[PBE] CoWSi2 (space group P4/mmm): density = 9.744 g/cm³, mean distance to the nearest neighbour = 2.548 Å, lattice constant a = 4.143 Å, lattice constant c = 2.968 Å, mean distance from the W site to its 12 nearest neighbours = 2.675 Å
[r2SCAN] Cd4Mg2S3Se3 (space group P-3m1): density = 5.538 g/cm³, mean distance to the nearest neighbour = 2.737 Å, lattice constant a = 3.879 Å, lattice constant c = 19.13 Å, mean distance from the Mg site to its 6 nearest neighbours = 2.665 Å
[PBE] As3In4N (space group P-43m): density = 5.684 g/cm³, mean distance to the nearest neighbour = 2.419 Å, lattice constant a = 5.886 Å, mean distance from the As site to its 4 nearest neighbours = 2.650 Å
[r2SCAN] PbSi3 (space group P2/m): density = 5.010 g/cm³, mean distance to the nearest neighbour = 2.435 Å, lattice constant a = 5.833 Å, lattice constant b = 4.071 Å, lattice constant c = 8.135 Å, β of the conventional cell = 90.35 °
[PBEsol] La3O12Ti4Y (space group Im-3m): density = 6.264 g/cm³, mean distance to the nearest neighbour = 2.106 Å, lattice constant a = 7.783 Å, mean distance from the Ti site to its 6 nearest neighbours = 1.946 Å
[r2SCAN+D3(BJ)] Mo2Se8VW (space group Pm): density = 7.209 g/cm³, mean distance to the nearest neighbour = 2.514 Å, lattice constant a = 5.955 Å, lattice constant b = 3.296 Å, lattice constant c = 12.46 Å, β of the conventional cell = 94.56 °
[r2SCAN] As4Ge3 (space group I-43d): density = 5.298 g/cm³, mean distance to the nearest neighbour = 2.474 Å, lattice constant a = 8.658 Å, shortest distance from Ge to another atom = 2.474 Å
[PBEsol] Rb2Ag8Te3Se3 (space group Pmm2): density = 6.829 g/cm³, mean distance to the nearest neighbour = 2.796 Å, lattice constant a = 4.337 Å, lattice constant b = 10.57 Å, lattice constant c = 8.769 Å, mean distance from the Rb site to its 20 nearest neighbours = 3.976 Å
[PBE] Au7InO4 (space group C2/m): density = 11.19 g/cm³, mean distance to the nearest neighbour = 2.094 Å, lattice constant a = 7.094 Å, lattice constant b = 6.606 Å, lattice constant c = 9.977 Å, β of the conventional cell = 98.50 °
[PBE+D3(BJ)] CuO4Sn2Zn (space group I4mm): density = 5.529 g/cm³, mean distance to the nearest neighbour = 2.034 Å, lattice constant a = 5.458 Å, lattice constant c = 8.679 Å, mean distance from the Cu site to its 4 nearest neighbours = 1.950 Å
[PBEsol] ordered AlP0.875As0.125 (space group R3): density = 2.785 g/cm³, mean distance to the nearest neighbour = 2.342 Å, lattice constant a = 9.489 Å, lattice constant c = 11.64 Å, mean distance from the Al site to its 4 nearest neighbours = 2.402 Å
[PBEsol] GePb2Se3 (space group P3m1), P3m1 order with 33% unlike pairs: density = 7.711 g/cm³, lattice constant a = 4.171 Å, lattice constant c = 20.69 Å
[r2SCAN] AlBGa2P4 (space group Cm): density = 3.481 g/cm³, mean distance to the nearest neighbour = 2.173 Å, lattice constant a = 12.24 Å, lattice constant b = 3.683 Å, lattice constant c = 6.463 Å, β of the conventional cell = 99.48 °
[PBE] Li2HCl (space group P4/mbm): density = 1.495 g/cm³, mean distance to the nearest neighbour = 2.201 Å, lattice constant a = 6.073 Å, lattice constant c = 3.032 Å, mean distance from the Li site to its 2 nearest neighbours = 2.018 Å
[PBE] ordered Ta0.5Nb0.5C (space group R-3m), at 5 GPa: density = 11.19 g/cm³, mean distance to the nearest neighbour = 2.223 Å, shortest distance from Nb to another atom = 2.235 Å
[PBEsol] Na4MgCu (space group I422): density = 1.802 g/cm³, mean distance to the nearest neighbour = 3.054 Å, lattice constant a = 7.856 Å, lattice constant c = 5.369 Å, mean distance from the Cu site to its 2 nearest neighbours = 2.685 Å